{"compound": "Cl substituting for Ti at the coincidence interface of C54 TiSi2(001) with Si-terminated 3C-SiC(111)", "system": "substituting for Ti 0.6 Å from the interface plane, one solute atom per 0.59 nm², matched at 3:7 surface cells, rotated by 10.7°, SiC strained by 1.6% and 1%, with a the shortest axis and c the longest", "method": "r²SCAN", "remark": "not checked against measurements; an idealized interface, with no sites tried inside the SiC; the two sides sheared, so it depends on the coverage; the solute relaxes over 1 Å off that site", "ΔE_seg from a substitutional site in bulk TiSi2 (negative = attractive) [eV]": -2.81}
{"compound": "gaseous Pd(allyl)F", "system": "name: (allyl)fluoropalladium", "method": "ωB97X-D3(BJ)", "center-to-ligand d_min(Pd–C) [Å]": 2.048, "longest Pd–C distance from the central atom to a ligand [Å]": 2.114, "internuclear separation R(Pd–F) [Å]": 1.942, "F-Pd-allyl angle [degrees]": 155}
{"compound": "interstitial C at the coincidence interface of Pnma NiSi(010) with Ta-terminated WC-type TaN(0001)", "system": "1 solute per 1.42 nm², 5:19 surface unit cell match, twist angle 7.4°, TaN strain 3.5% and -3%", "method": "GGA-PBEsol", "remark": "the same calculation in r2SCAN missed its lab check; an idealized interface, with no sites tried inside the TaN; the conductor would break within itself first", "Rice-Wang ΔW_sep per solute, solute retained on the cleaved TaN surface (< 0 embrittling) [eV]": -0.59}
{"compound": "interstitial molecular O2 in low-density amorphous InGaZnO4 (ρ = 5.53 g/cm³)", "system": "site beside a cavity, triplet O2 when q = 0, no metal–O bond at either end, n-type limit with E_F at the CBM, vs. O2 gas", "method": "DD-PBE0", "remark": "a learned potential made the glass; not checked against measurements, and a related check on crystals missed; without dispersion; one site in one model", "formation energy at charge 0 [eV]": 0.09, "formation energy at charge -1 [eV]": -0.23, "formation energy at charge -2 [eV]": -1.07}
{"compound": "W(CO)6 adsorbed on bare C54-TiSi2(001)", "system": "coverage 0.64 per nm², intact", "method": "r²SCAN+rVV10", "remark": "the thin slab distorts; the surface is metastable, as it has a lower form; at best metastable, as a reacted form is lower in r2SCAN+rVV10", "Bader net charge on the adsorbed molecule or its fragments [e]": -4.22, "adsorption-induced work function change [eV]": 0.92}
{"compound": "a free-standing (001) film of 6 cation layers cut from polar orthorhombic (Pca21) ZrO2", "system": "polar axis c, with 4 H2O taken up on each face per 27 Å² cell, faces named by its polarization as cut", "method": "r²SCAN on r²SCAN+rVV10 geometries", "remark": "not checked against measurements; the film left that phase as it relaxed, and what it became depends on the search", "surface excess energy per unit area relative to the parent crystal and gaseous H2O at 0 K, averaged over both sides [J m-2]": -0.984, "energy measured from the monoclinic (P21/c) bulk and a reservoir of free H2O at 0 K [meV per cation]": -223.2}
{"compound": "gas-phase reaction [SnBr4]2 → 2 SnBr4", "method": "PBE0-D3(BJ)", "remark": "the dimer is a loose pair", "Δ_dissH(298 K) [kJ/mol]": 17.1, "molar reaction entropy Δ_rS_m at 298 K and 1 bar [J/(mol K)]": 143}
{"compound": "transition state of the gas-phase protolysis Ru(CH3)Cp(CO)2 + CH3OH → Ru(CH3O)Cp(CO)2 + CH4", "system": "reaction path with 2S+1 = 1", "method": "ωB97X-D3(BJ)", "breaking ruthenium–carbon bond distance [Å]": 2.35, "Mayer bond order for the Ru-C bond being cleaved": 0.49, "breaking hydrogen–oxygen bond distance [Å]": 1.37, "Mayer bond order for the H-O bond being cleaved": 0.27, "length of the developing ruthenium–oxygen bond [Å]": 2.17, "Mayer's bond order for the nascent ruthenium-oxygen bond": 0.39}